DFT results

When orthorhombic Mn2FeP (No. 47) is calculated with DFT-r2SCAN, the mass density is 6.60 g cm⁻³, the formation energy with respect to competing phases is 173 meV/atom, the cohesive energy (E_coh) is 3.87 eV atom⁻¹ and the D(E_F) is 0.32 per eV per atom. We ran DFT-r2SCAN on La2Cr2B3 (P-3m1) and found that its mass density is 5.36 g cm⁻³, its formation energy with respect to competing phases is 326 meV/atom, its cohesive energy (E_coh) is 4.80 eV atom⁻¹ and its D(E_F) is 0.43 per eV per atom. When Zr2SnO6 (Pbcn) is calculated with r²SCAN+rVV10, the mass density is 6.02 g cm⁻³, the formation energy with respect to competing phases is 44 meV/atom and the cohesive energy (E_coh) is 6.76 eV atom⁻¹. When hexagonal Y2Re3Rh3B4 (No. 191) (non-spin-polarized) is calculated with DFT-r2SCAN, the mass density is 11.23 g cm⁻³, the cohesive energy (E_coh) is 6.45 eV atom⁻¹ and the D(E_F) is 0.447 per eV per atom. We ran DFT-r2SCAN on rhombohedral In4Hf3O12 (No. 146) and found that its mass density is 8.51 g cm⁻³, its formation energy with respect to competing phases is 44 meV/atom and its cohesive energy (E_coh) is 6.03 eV atom⁻¹. We ran DFT-r2SCAN on orthorhombic Ba2Y2S5 (No. 62) and found that its mass density is 3.69 g cm⁻³, its formation energy with respect to competing phases is 114 meV/atom and its cohesive energy (E_coh) is 5.37 eV atom⁻¹. In experiments on FePO4 (P3121), the density is 3.02 g/cm³ (α, trigonal). When alpha-quartz-type FePO4 is calculated with r²SCAN+U, the mass density is 3.01 g cm⁻³ and the formation energy with respect to competing phases is 16 meV/atom. When AuSn5Ge (R-3m) is calculated with DFT-r2SCAN, the mass density is 6.86 g cm⁻³, the formation energy with respect to competing phases is 39 meV/atom, the cohesive energy (E_coh) is 3.37 eV atom⁻¹ and the D(E_F) is 0.14 per eV per atom. We ran DFT-r2SCAN on rhombohedral Mn6Fe (No. 148) and found that its mass density is 6.63 g cm⁻³, its formation energy with respect to competing phases is 70 meV/atom, its cohesive energy (E_coh) is 3.36 eV atom⁻¹ and its D(E_F) is 0.76 per eV per atom. When FeCr3N8 (P-6m2) is calculated with DFT-r2SCAN, the mass density is 5.64 g cm⁻³, the formation energy with respect to competing phases is 312 meV/atom and the cohesive energy (E_coh) is 4.60 eV atom⁻¹. When cubic CaMg7Si4 (No. 215) is calculated with DFT-r2SCAN, the mass density is 2.00 g cm⁻³ and the cohesive energy (E_coh) is 2.95 eV atom⁻¹. We ran r²SCAN+rVV10 on Zr2PON (P4/nmm) and found that its mass density is 5.48 g cm⁻³, its formation energy with respect to competing phases is 244 meV/atom and its cohesive energy (E_coh) is 6.68 eV atom⁻¹.